Simulation summary

Crystal & Symmetry & Method & Lowest optical phonon at the zone centre (negative if imaginary) [cm⁻¹] \\
\hline
yttrium aluminum telluride YAlTe2 & Pm & PET-MAD-S 1.6 (machine-learned potential) & 21.51 \\